DFT results

Q: What does r2SCAN+U give for K5Mn3F12 (space group P4/m)?
A: The energy of formation is -3.01 eV/atom.

Task: estimate the r2SCAN+D4 result for trigonal Ac2SeS2 (space group P-3m1).
Answer: energy of formation -2.49 eV/atom